With DFT-r2SCAN, we obtain for In₂O₆W in C2/c, monoclinic (spin polarization neglected) an atomic volume of 12.4 Å^3/atom.
With G₀W₀@HSE06 with spin-orbit coupling, we obtain for Bi₂GeTe₄ in R3̄m, rhombohedral (start: HSE06) an energy margin of the class assignment at the G0W0 level of 0.17 eV, an E_inv (G0W0, negative for inverted bands) of -0.26 eV and a persistent inversion energy in the single-shot GW approximation of -0.17 eV.
Calculations on η-N₃Ta₂ with DFT-r2SCAN yield a ΔHf of -1.24 eV/atom.
With r2SCAN+U+rVV10, we obtain for Fe(OH)₃·H₂O in R3, rhombohedral an atomic volume of 8.3 Å^3/atom.
With r2SCAN+DMFT at 600 K with a fixed double counting, paramagnetic, we obtain for CrGe₂Zr₂ in P4/mbm, tetragonal (double counting: fixed, bands: r2scan, kelvin: 600) an energy gap from paramagnetic DMFT of 0.0 eV, a largest screened local moment along one axis from paramagnetic DMFT of 0.70 Bohr magnetons and a largest single-axis instantaneous local moment from dynamical mean-field theory of 2.09 Bohr magnetons.
Calculations on CNNb₂ in R3̄m, rhombohedral with DFT-r2SCAN yield a magnetization M of 0.00 μ_B/atom.
With DFT-r2SCAN, we obtain for kagome iron monostannide in P6/mmm, hexagonal a D_calc of 7.89 g/cm3, an E_compound − E_competing phases of 69 meV per atom, an E_coh of 3.89 eV/atom and a N(EF) of 0.45 per eV per atom.
With r2SCAN+rVV10, we obtain for V2MoS6 in P63/mmc (remark: the magnetic order is undecided) a magnetization M of 0.21 μ_B/atom.
With DFT-r2SCAN, we obtain for Fe₉Ge(310) in C2, monoclinic a surface formation energy of 2.08 J/m2.
Calculations on Cu₃GaMn₂(011̄5) in R3̄m, rhombohedral with DFT-r2SCAN yield a surface formation energy of 1.73 J/m2.
Calculations on AlCo₂Fe₄Ge₆Mg₄ in Cmm2, orthorhombic (double counting: fixed, bands: pbesol, kelvin: 600) with PBEsol+DMFT at 600 K with a fixed double counting yield a DMFT magnetic-ion character of the band-edge states (lesser of the two edge values, 0 if there is no gap or a broad band defines it) of 0.00 %.
Calculations on Ba6Si in P21/c with DFT-r2SCAN yield an atomic volume of 55.8 Å^3/atom.
With r2SCAN+rVV10, we obtain for ClN₂S₃ in C2/m, monoclinic a ΔHf of 0.26 eV/atom.
Calculations on C₂Ga₂Ge₂O₁₂ in C2/c, monoclinic with r2SCAN+rVV10 yield a magnetization M of 0.00 μ_B/atom.
Calculations on Mn₄O₅W in I4/m, tetragonal with r2SCAN+U yield a maximum magnetic moment on an individual atom of 4.23 Bohr magnetons, a saturation magnetization of 0.00 T, a spin polarization ratio at the Fermi energy (absolute value) of 0.00 % and an E(lowest non-FM order) − E(FM) of -48 meV per magnetic atom.
Calculations on BaS₄Y₂(113) in P4̄m2, tetragonal with r2SCAN+rVV10 yield a surface formation energy of 0.81 J/m2.
With PBEsol+DMFT at 600 K with a fixed double counting, we obtain for Al₄Cu₃Mn in R3̄m, rhombohedral (double counting: fixed, bands: pbesol, kelvin: 600) a DMFT magnetic-ion character of the band-edge states (lesser of the two edge values, 0 if there is no gap or a broad band defines it) of 0.00 % and a mean persistent Mn moment (DMFT) of 3.57 Bohr magnetons.
Calculations on O₅Ru₂Zn₂ in P1, triclinic with DFT-r2SCAN yield a ΔHf of -1.23 eV/atom.
Calculations on Fe5ZnN2 in Cmmm with DFT-r2SCAN (remark: the magnetic order is undecided) yield a maximum magnetic moment on an individual atom of 2.45 Bohr magnetons, a saturation magnetization of 1.59 T, a spin polarization ratio at the Fermi energy (absolute value) of 41 % and an E(lowest non-FM order) − E(FM) of 2 meV per magnetic atom.
With DFT-r2SCAN, we obtain for zinc pyroarsenate (Zn₂As₂O₇) in C2/m, monoclinic a D_calc of 4.99 g/cm3, an E_compound − E_competing phases of 10 meV per atom and an E_coh of 4.07 eV/atom.
With DFT-r2SCAN, we obtain for B₄NbTh in Cmmm, orthorhombic a computed band gap of 0.00 eV.
Calculations on AlTa3N6 in Ia-3 with r2SCAN+rVV10 yield an atomic volume of 11.1 Å^3/atom.
Calculations on LuMnSi in Pnma, orthorhombic with DFT-r2SCAN yield a modulus of rigidity (G) of 67 GPa and an E of 162 GPa.
With DFT-r2SCAN, we obtain for BaBi in P-62m a ΔHf of -1.10 eV/atom.